Calculated properties

Formula & System & Functional & Remark & Result \\
\hline
gaseous Se(iPr)2⁻ & doublet, in loosely held pieces, anion of: diisopropylselenium & ωB97X-D3(BJ) & the ion is at best metastable & Hirshfeld charge on Se -0.57 e; Hirshfeld spin population on the Se atom 0.02 \\
gaseous Se(SiMe3)F⁻ & doublet, rearranged, anion of: fluoro(trimethylsilyl)selenium & ωB97X-D3(BJ) & - & Hirshfeld charge on Se -0.30 e; Hirshfeld charge on F -0.30 e; Hirshfeld spin population on the Se atom 0.90; Hirshfeld spin population on the F atom 0.02 \\
gaseous SeMe(CF3) & name: methyl(trifluoromethyl)selenium & ωB97X-D3(BJ) & - & Hirshfeld charge on Se 0.04 e; net Hirshfeld charge on the Me ligand 0.04 e; q$_{Hirshfeld}$(CF3) -0.08 e \\
gaseous Se(NH2)(NEtMe)⁺ & doublet, cation of: amido(ethylmethylamido)selenium & ωB97X-D3(BJ) & the ion is at best metastable & Hirshfeld charge on Se 0.43 e; net Hirshfeld charge on the amido (NH2) group 0.12 e; Hirshfeld charge of the ethylmethylamido group 0.45 e; Hirshfeld spin population on the Se atom 0.36; Hirshfeld spin population of the amido group 0.03; NEtMe spin population (Hirshfeld) 0.61 \\
gaseous SeBr⁺ & triplet, cation of: selenium monobromide & ωB97X-D3(BJ) & - & Hirshfeld charge on Se 0.62 e; Hirshfeld charge on Br 0.38 e; Hirshfeld spin population on the Se atom 1.52; Hirshfeld spin population on the Br atom 0.48 \\
gaseous SeCl(SH)⁺ & doublet, cation of: chloro(sulfanyl)selenium & ωB97X-D3(BJ) & - & Hirshfeld charge on Se 0.50 e; Hirshfeld charge on Cl 0.14 e; total Hirshfeld charge of the mercapto group 0.36 e; Hirshfeld spin population on the Se atom 0.56; Hirshfeld spin population on the Cl atom 0.10; Hirshfeld spin population on the sulfanyl ligand 0.34 \\
gaseous SeCl(OEt) & name: chloro(ethoxo)selenium & ωB97X-D3(BJ) & - & Hirshfeld charge on Se 0.20 e; Hirshfeld charge on Cl -0.12 e; Hirshfeld group charge q(OEt) -0.08 e \\
gaseous SeCl(OEt)⁺ & doublet, cation of: chloro(ethoxo)selenium & ωB97X-D3(BJ) & - & Hirshfeld charge on Se 0.66 e; Hirshfeld charge on Cl 0.13 e; Hirshfeld group charge q(OEt) 0.21 e; Hirshfeld spin population on the Se atom 0.63; Hirshfeld spin population on the Cl atom 0.12; Hirshfeld spin population of the ethoxide ligand 0.24 \\
gaseous SeI⁺ & triplet, cation of: selenium monoiodide & ωB97X-D3(BJ) & - & Hirshfeld charge on Se 0.49 e; Hirshfeld charge on I 0.51 e; Hirshfeld spin population on the Se atom 1.40; Hirshfeld spin population on the I atom 0.60 \\
gaseous SeF & name: selenium monofluoride & ωB97X-D3(BJ) & - & Hirshfeld charge on Se 0.15 e; Hirshfeld charge on F -0.15 e; Hirshfeld spin population on the Se atom 0.91; Hirshfeld spin population on the F atom 0.09 \\
gaseous Se(SiMe3)⁻ & singlet, anion of: (trimethylsilyl)selenium & ωB97X-D3(BJ) & - & Hirshfeld charge on Se -0.66 e; Hirshfeld charge on the trimethylsilyl ligand -0.34 e \\
gaseous Se(SiMe3)2⁻ & doublet, anion of: bis(trimethylsilyl)selenium & ωB97X-D3(BJ) & the ion is at best metastable & Hirshfeld charge on Se -0.44 e; least positive Hirshfeld charge on one trimethylsilyl ligand -0.33 e; most positive Hirshfeld charge on one trimethylsilyl ligand -0.23 e; Hirshfeld spin population on the Se atom 0.22; lowest Hirshfeld spin population on one trimethylsilyl ligand 0.07; highest Hirshfeld spin population on one trimethylsilyl ligand 0.71 \\